Within PBEsol on HSE06 geometries, a nearest-neighbor Fᵢ–Mn_Ga pair in hexagonal GaN (charge +1, spin 1, about Cs symmetry, nucleus: Ga with 4 N at 1.93 to 2.02 Å, 3.23 Å from the atom with the most spin) (remark: may be spin-contaminated) is found to have an e²qQ/h for ⁶⁹Ga of 20.3 MHz and an atomic spin population (Voronoi partitioning) of 0.011 electrons.
Within PBEsol on HSE06 geometries, a nearest-neighbor Li_Ga–Cl_O pair in β-Ga₂O₃ in #12 (charge +1, spin 1, on the Ga site with 4 O at a mean 1.84 Å and the O site with 3 Ga at a mean 1.91 Å, about Cs symmetry, nucleus: Ga with 4 O at 1.83 to 1.86 Å, 3.19 Å from the atom with the most spin, mean of 2 alike) is found to have an e²qQ/h for ⁶⁹Ga of 18.0 MHz and an atomic spin population (Voronoi partitioning) of -0.002 electrons.